Simulation summary

| crystal | space group | theory | result |
|---|---|---|---|
| ordered K0.25Rb0.75IBr0.5Cl0.5 | P1, #1 | r2SCAN | volume per atom 43 Å^3/atom |
| MoZnInF6 | P312, #149 | evGW0@r2SCAN | calculated band-gap energy 5.0 eV |